Compound  Case  Theory  Remark  Enthalpy at 298 K with respect to the infinitely separated reactants [kJ mol⁻¹]
intermediate in the gas-phase exchange of ligands between NbCl<sub>5</sub> and Al(CH<sub>3</sub>)<sub>3</sub> to give Nb(CH<sub>3</sub>)Cl<sub>4</sub> and Al(CH<sub>3</sub>)<sub>2</sub>Cl  singlet, both breaking and forming bonds present  r²SCAN-D4//ωB97X-D3(BJ)  not checked against measurements  -75.0
the product complex of the gas-phase silylation Rh(CH2CHCH2)3 + SiH2Cl2 → Rh(CH2CHCH2)2(SiHCl2) + CH3CHCH2  singlet  PW6B95-D3(BJ)//ωB97X-D3(BJ)  not checked against measurements  -107.0
the reactant complex of the gas-phase reaction Si(OCH3)3(CH2CH2CH3) + Si(CH3)(OSiH3)3 → Si(CH3)(OCH3)2(CH2CH2CH3) + Si(OCH3)(OSiH3)3  singlet; second reactant: a molecular model of a methyl; surface modeled: a low-k organosilicate  r²SCAN-D4//ωB97X-D3(BJ)  not checked against measurements  -27.9
an intermediate of the gas-phase ligand exchange ZrF4 + AlCl3 → ZrClF3 + AlCl2F  singlet, with both the old and the new bonds  ωB97M-V//ωB97X-D3(BJ)  not checked against measurements  -128.1